Computed values

[LC-ωPBE-D3(BJ)/SMD//B3LYP-D4] In–N bond scission in In(OH)2(H2O)-NHIn(OH)2(H2O), a molecular model of InN, via acidic hydrolysis with H3O⁺ in water, hydrolytic pathway, 1 M etchant, 3 added explicit waters (remark: this method missed its lab check; includes the metal's uptake of water; the metal may hold too few waters; forms with a further bridge, which can be much lower, were left out): ΔG of the reactant complex vs. separated reactants (25 °C) = -69.5 kJ mol⁻¹, Gibbs energy of the transition state relative to the separated reactants (In-N breaks and 2 H transfers, 25 °C) = 9.0 kJ/mol, G(product complex) − G(separated reactants) at 25 °C = -66.8 kJ mol⁻¹